DFT results

HSE06-D3(BJ) on r2SCAN+rVV10 geometries gives a bilayer of ZrSSe (Se-Zr-S from the bottom) on GaSe midway between AbbA BaC and AbbA CbA stacking (sites labeled bottom to top, uppercase for anions and lowercase for cations, strained to the same lattice parameter) (remark: not checked against measurements; sensitive to the layer spacing, which this method didn't relax) a relative stacking energy (AbbA BaC set to zero) of 9.72 meV per unit cell.
r2SCAN+rVV10 predicts that a bilayer of SnSSe (Se-Sn-S from the bottom) on GaSe in AbbA AcB stacking (sites lettered from the bottom, anions in capitals, strained to a common lattice) (remark: not checked against measurements) has a relative stacking energy (AbbA BaC set to zero) of 69.99 meV per unit cell, a spacing of the atomic planes bounding the van der Waals gap of 3.910 Å and a dipole potential step (upper vacuum relative to lower vacuum) of -331.6 mV.